Computed values

crystal, case, theory, shortest Al(adsorbate)-H(surface) bond length [Å], largest change in d(Al–H) from the free to the adsorbed molecule [Å], largest change in d(Al–C) from the free to the adsorbed molecule [Å]
"AlHMe2 adsorbed on Si(111), with one H on each top Si atom", molecularly adsorbed at 0.87 per nm², r2SCAN+rVV10, 1.92, 0.013, 0.010